Calculated properties

| compound | space group | system | method | remark | result |
|---|---|---|---|---|---|
| sapphire (aluminum(III) oxide) | - | interstitial Ni atom, charge +2, spin 1, about S6 symmetry, nucleus: O with 4 Al at 1.85 to 1.99 Å, 4.62 Å from the atom with the most spin, mean of 6 alike | DD-PBE0 on HSE06 geometries | - | ¹⁷O isotropic hyperfine coupling constant -0.56 MHz; ¹⁷O anisotropic hfi parameter (A∥ − a)/2 -0.23 MHz; ¹⁷O quadrupole coupling constant 2.42 MHz; net unpaired spin inside the atomic Voronoi polyhedron 0.002 electrons |
| ferroelectric Pca2_1 ZrO2(111) film sandwiched between Ru(0001) electrodes under short-circuit conditions | - | 6 cation planes thick, hcp Ru strained to fit the film, abrupt single-domain model, polarization counted from cubic fluorite, with 1/2 F added for each outermost cation at its top interface | r²SCAN+rVV10 | not checked against measurements; rough, as the potential in the film isn't linear; such voltages were far off in lab checks, mostly with the wrong sign | built-in voltage (ΦBn,top − ΦBn,bottom)/q at D = 0 -0.02 V |
| hydroxylated m-HfO2(-111), OH_t = 2.3 nm⁻² and OH_br = 2.3 nm⁻² (t = terminal, br = bridging) | - | reaction O-H* + SiMe3(NHSiMe3) → O-SiMe3* + SiMe3(NH2) (first ligand exchange), 1.31 nm² cell | HSE06-D3(BJ)//r²SCAN+rVV10 | r2SCAN+rVV10 missed its lab check on barriers; a higher saddle may lie on the way; other bonds change too; the barrier may be largely the molecule's release from another site | transition-state energy relative to the separated reactants -0.63 eV; activation energy of the reverse reaction starting from the adsorbed products 1.78 eV; max(Ej − Ei) over all states i and later states j of the reaction path, including the desorbed state 1.41 eV |
| the aqueous cleavage of the Zr-O bond of Zr(OSiH3)2(OH)-OSiH3 (a cluster model of a silicate of Zr) by water | - | 3 further explicit waters, in pure water, hydrolysis | ωB97M-V/C-PCM//B3LYP-D4 | this method missed its lab check; the change with temperature is unreliable; the metal has fewer neighbors than in many solids, so may react far more easily than its film; the metal may hold too few waters; ωB97M-V's barriers on metals are below measured ones; forms with a further bridge, which can be much lower, were left out | log10 of the Eyring rate constant per bond (s⁻¹) in pure water at 80 °C 2.9; log10 of the Eyring rate constant per bond (s⁻¹) in pure water at 160 °C 4.6 |
| the aqueous cleavage of the Ti-O bond of Ti(OH)F2-OTi(OH)3 (a cluster model of TiO2) by H2O2 (keeping its O-O bond) | - | 3 further explicit waters, etchant at 1 mol/L, a path on which the metal first binds the new group | LC-ωPBE-D3(BJ)/SMD//B3LYP-D4 | this method missed its lab check; the metal has fewer neighbors than in many solids, so may react far more easily than its film; the metal may hold too few waters; ωB97M-V's barriers on metals are below measured ones; forms with a further bridge, which can be much lower, were left out | overall free-energy barrier ΔG‡ (25 °C, largest climb from the reactants or any earlier minimum) 37.2 kJ/mol; base-10 logarithm of the per-bond Eyring rate in s⁻¹ at 25 °C and an etchant concentration of 1 mol L⁻¹ 6.3 |
| reaction Ru(PhEt)(chd)(g) + 37/3 O3(g) → Ru(s) + 14 CO2(g) + 9 H2O(g) | - | PhEt: ethylbenzene, chd: 1,3-cyclohexadiene | ωB97M(2) with measured sublimation enthalpies | the same calculation in ωB97M-V missed its lab check | 298 K reaction enthalpy -102.62 eV |
| pentatungsten trisilicide | I4/mcm | W5Si3-type structure, in tension along [110], other stresses relaxed | DFT (r2SCAN) | - | relative change in volume ΔV/V0 under 1% tensile strain 0.5 %; relative change in volume ΔV/V0 under 2.5% tensile strain 1.1 %; relative change in volume ΔV/V0 under 5% tensile strain 2.3 %; relative change in volume ΔV/V0 under 7.5% tensile strain 3.4 %; relative change in volume ΔV/V0 under 10% tensile strain 4.5 % |
| the gas-phase dissociative ionization e⁻ + TiCl2(OMe)2 → TiCl2(OMe) + OCH3⁺ (rearranged) + 2 e⁻ | - | - | CCSD(T)//ωB97X-D3(BJ) | not checked against measurements; some of this molecule's thresholds have a large triples correction | thermodynamic threshold energy at 0 K 11.38 eV |
| bixbyite In2O3 | Ia-3 | Ge on In's site next to Mg on In's site, charge +1, spin 1/2, on the In site with 6 O at a mean 2.18 Å and the In site with 6 O at a mean 2.19 Å, about C1 symmetry, nucleus: In with 5 O at 2.09 to 2.19 Å, 2.6 Å from the atom with the most spin | DD-PBE0 on HSE06 geometries | a lower, rearranged state exists | quadrupolar coupling constant CQ of ¹¹⁵In -137 MHz; net unpaired spin inside the atomic Voronoi polyhedron -0.003 electrons |
| nickel disilicide | Fm-3m | Fe dissolved, rich limits set by the pure elements or spontaneous vacancies, ignoring other compounds | optB86b-vdW on r²SCAN geometries | the same calculation in r2SCAN missed its lab check | equilibrium activation energy Q for diffusion via Ni vacancies in the Ni-rich limit, measured from its lowest-energy site 6.36 eV; Q (V_Ni mechanism, equilibrium, Si-rich, from the most stable site) 5.38 eV |
| aluminium nitride | - | Sc replacing Al neighboring B replacing Al, charge -1, spin 1/2, about C1 symmetry, nucleus: Al with 4 N at 1.88 to 1.90 Å, 5.31 Å from the atom with the most spin | PBEsol on HSE06 geometries | the sign means little, as η is near 1 | ²⁷Al quadrupolar coupling constant 1.88 MHz |
| amorphous SnO2 | - | reaction Sn-O + HCl → Sn-Cl + H-O of one molecule with one Sn-O bond, at one 1.92 Å bond picked for a low transition state, with the attacked Sn bonded to 6 O, and the leaving O to 2 Sn at an angle of 140° to the bond | r²SCAN on r²SCAN+rVV10 geometries | the same calculation in r2SCAN+rVV10 missed its lab check on reaction energies; a learned potential made the glass; other bonds change too; the search is unsure in glasses with a metal; the molecule falls apart with no barrier; the attacked bond doesn't fully break | overall reaction energy from the free gas molecule and guest-free glass to the product (negative if downhill) 0.07 eV |
| a-In–Ga–Zn–O with cation ratio In:Ga:Zn = 1:3:6 | - | O atom (bonded to 1 Ga and 3 Zn; 3.94 Å from the defect) at interstitial H (charge -1; as H on metal; nearest metals Zn at 1.6 Å, Zn at 1.8 Å, Ga at 2.5 Å, Zn at 3.1 Å and Zn at 3.3 Å) | DFT (r2SCAN) | such values missed their lab check; a learned potential made the glass; usually not the lowest form at this charge | nuclear quadrupole coupling constant C_Q of ¹⁷O 2.78 MHz; electric-field-gradient (EFG) asymmetry η 0.63 |
| extra strontium atom in phosphosilicate glass with a 1:8 P-to-Si ratio | - | charge 0, mean over cells' lowest sites | r²SCAN+rVV10 on r²SCAN geometries | not checked against measurements; the glass is a bond-switching model | solution energy referenced to bulk Sr -2.63 eV; solution energy (atomic Sr reference) -4.60 eV |
| polar Pca2_1 Hf0.5Zr0.5O2(001) slab between two RuAl(110) electrodes held at the same potential | - | 8 cation planes thick, ordered alloy, CsCl-type RuAl strained to fit the film, abrupt single-domain model, polarization counted from cubic fluorite, with 1/2 N added for each outermost cation at its top interface, polarized away from the top interface, at the interface that the polarization points toward | r²SCAN+rVV10 | not checked against measurements; the film reconstructed here | interfacial Zr–Ru contact density (Zr in the film, Ru in the electrode) 8.8 per nm²; d_min(Zr_film–Ru_electrode) 2.49 Å; average Zr(film)–Ru(electrode) contact distance 3.14 Å; interfacial Hf–Ru contact density (Hf in the film, Ru in the electrode) 7.6 per nm²; d_min(Hf_film–Ru_electrode) 2.59 Å; average Hf(film)–Ru(electrode) contact distance 3.11 Å |
| Si44O66 model of amorphous SiOₓ with x = 1.5 | - | reaction Si-O + NH3 → Si-NH2 + H-O of one molecule with one Si-O bond, at the bond with the lowest transition state found | PBE0-D3(BJ) on r²SCAN+rVV10 geometries | barely checked against measurements; the glass is a bond-switching model; probably about 0.2 eV too low, to judge by coupled cluster on molecules | ETS − E(lowest state of the molecule beside the bond) 1.07 eV |
| bare (110)-oriented Mo | - | band of the symmetric Mo-C stretch of CH2 bonded to C and three Mo (mixed with the skeletal bend at Mo bonded to C and 10 Mo; one mode per cell) at the reacting site after the step Et* → CH2=CH2* + H* (earlier: Et is adsorbed alone), 1.1 nm² cell | DFT-PBEsol | the product may have lower forms | mean length of the bonds involved in the stretch 2.360 Å |
| gaseous HfBr4 | - | name: hafnium tetrabromide | binary-encounter-Bethe (BEB) theory on G0W0 levels//ωB97X-D3(BJ) | not checked against measurements | total electron impact ionisation cross-section at 12 eV 0.482 Å²; total electron impact ionisation cross-section at 15 eV 4.28 Å²; total electron impact ionisation cross-section at 20 eV 9.83 Å²; total electron impact ionisation cross-section at 30 eV 16.2 Å²; total electron impact ionisation cross-section at 50 eV 20.3 Å²; total electron impact ionisation cross-section at 70 eV 20.6 Å² |
| gas-phase insertion MoH2(EtCp)2 + SiH2 → MoH(EtCp)2(SiH3) | - | - | ωB97X-D3(BJ) | - | singlet TS entropy with respect to the isolated reactants (step 1 of 2, 298 K, 1 bar) -163.0 J/(mol K); zero-point part of the activation enthalpy with respect to the separated reactants in step 1 of the 2-step singlet mechanism 10.6 kJ/mol |
| CH2CHCH(ads) → C2H2(ads) + CH2(ads) on NiAl(100) with Al termination | - | - | r²SCAN+rVV10//rev-vdW-DF2 | not checked against measurements | energy change of the surface reaction, each species adsorbed on its own -0.37 eV |
| reaction CHCCH* → CHC* + CH* on Ni/Si-terminated NiSi(111) precovered with 13.0 O per nm² | - | 1.16 nm² cell | harmonic transition-state theory on RPBE//rev-vdW-DF2 | the surface itself rearranges; the layer rearranges into a lower form than its reference; the layer has a lower arrangement that the search missed; the barrier may be too high, as the path starts above the reactants' lowest state; counts from the reactant's rearranged layer; the top may be too high, as its layer is in a higher form than the reactant's; may include a further rebuilding of the surface | log10 of the forward rate constant in s⁻¹ at 200 °C -12.2; log10 of the forward rate constant in s⁻¹ at 300 °C -7.8; log10 of the forward rate constant in s⁻¹ at 400 °C -4.6 |
| polar orthorhombic (Pca21) ZrO2 with Sc on 12.5% of the cation sites and compensating vacancies on 3.12% of the O sites | - | (001) film at -2% biaxial strain, one quasi-random Zr28Sc4O62 cell, single domain, axis 1 the long one and 3 along the polarization as counted from fluorite | r²SCAN+rVV10 | not checked against measurements; the polar phase is strongly distorted | effective d33 of a film clamped by its substrate, along the film normal 6.01 pm/V |
| Hf monomer at an A step, the kind with square microfacets, on Hf(0001) | - | - | transition-state theory on r²SCAN+rVV10 with PBEsol's prefactor | this method missed its lab check on barriers; the slab's magnetism may be an artefact | hopping rate per path for step descent at 25 °C 5.1e-19 s⁻¹; hopping rate per path for step descent at 100 °C 6.6e-13 s⁻¹; hopping rate per path for step descent at 250 °C 6.1e-06 s⁻¹; hopping rate per path for step descent at 400 °C 0.044 s⁻¹ |
| Si3N4(0001) (β phase, OH: 6.0 nm⁻², NH: 6.0 nm⁻²) | - | C atom (bonded to 3 H and In; one of 3 alike) of intact adsorbed InMe3, coverage 0.67 per nm² | r²SCAN+rVV10 | the surface is metastable, as it has a lower form | d_C-H 1.09 Å; d_C-In 2.17 Å; z − z(top heavy atom of the adsorbate-free surface) 2.2 Å |
| regular Si atom (as a self-trapping site) near the interface of SiO2 on Si3N4 | - | 2.4 Å into the amorphous Si3N4 from interface 1, at a site bonded to 4 N | TASK | one site in one model; the same calculation in HSE06 missed its lab check | (0/-1) charge transition level above the a-Si3N4 VBM 2.92 eV |
| monoclinic ZrO2 | P21/c | Tc on Zr's site, net spin 2 μB at charge +1 and 3 μB at charge 0 | DFT (r2SCAN) | such barriers missed their lab check, and real ones can be far lower | classical electron capture barrier at charge +1 from the configuration coordinate diagram 0.42 eV; Marcus barrier for conduction-band electron capture by the +1 charge state 0.38 eV |
| diffusion of the pair of substitutional O and a vacancy on N sites along the (10-12) twin boundary in WC-type TaN | - | - | DFT (r2SCAN) | not checked against measurements; not relaxed in its magnetic state | energy change on moving the defect from bulk TaN to the boundary (negative if energetically favourable) -3.11 eV |
| gas-phase ligand exchange MoO2I2 + Al(N(CH3)2)3 → MoO2(N(CH3)2)I + Al(N(CH3)2)2I | - | - | PW6B95-D3(BJ)//ωB97X-D3(BJ) | not checked against measurements | enthalpy change from reactants to products at 298 K -56.9 kJ/mol |
| Ni2Si | Pnma | dissolved W, rich limits set by the pure elements or spontaneous vacancies, ignoring other compounds | RPBE on r²SCAN geometries | not checked against measurements; this route is in doubt | activation energy for interstitial diffusion at equilibrium under Ni-rich conditions, referenced to the most stable site 4.44 eV; activation energy for interstitial diffusion at equilibrium under Si-rich conditions, referenced to the most stable site 5.06 eV |
| adsorbed SiCl2 on Si(111):H with every surface Si site bearing one H | - | coverage 0.87 per nm², intact | r²SCAN+rVV10 | - | shortest interfacial Si-H bond, adsorbate Si to substrate H 1.90 Å; largest adsorption-induced change in Si-Cl bond length 0.028 Å |
| rhodium monosilicide | Pnma | interstitial P (P_i) diffusion, at rest P takes a site of Si and pushes that atom out, in the fastest direction, along [010], under 1 bar of P2, as if the solution stayed dilute and no compound formed | RPBE + harmonic transition-state theory on rescaled r²SCAN geometries and vibrations | not checked against measurements; the lowest interstitial has a host atom off its site, which may take a high barrier to reach; in the undisturbed crystal it would dissolve less, bind to vacancies more strongly and perhaps move faster; one saddle of the network is mostly a move of host atoms, with an assumed prefactor; one hop wasn't confirmed by a DFT saddle, so a barrier may be higher; reaching this path from the most stable site may cost more | base-10 logarithm of the permeability in atoms per meter per second at 100 °C -19.9; base-10 logarithm of the permeability in atoms per meter per second at 400 °C -3.5; base-10 logarithm of the permeability in atoms per meter per second at 800 °C 4.1 |
| α-cristobalite SiO2(101) with 4.9 single silanols per nm² | - | reaction O-AlMe2* + MeNH2 → O-AlMe(NHMe)* + CH4 (co-reactant's ligand exchange; following O-H* + AlMe3 → O-AlMe2* + CH4; the grafted Al is bonded to one O and one OH of the surface), 1.63 nm² cell | transition-state theory on rev-vdW-DF2//r²SCAN+rVV10 | r2SCAN+rVV10 missed its lab check on barriers | log10 of the rate constant (s⁻¹) for reaction from the adsorbed state at 100 °C 1.8; log10 of the rate constant (s⁻¹) for reaction from the adsorbed state at 200 °C 3.9; log10 of the rate constant (s⁻¹) for reaction from the adsorbed state at 300 °C 5.3; log10 of the rate constant (s⁻¹) for reaction from the adsorbed state at 400 °C 6.3 |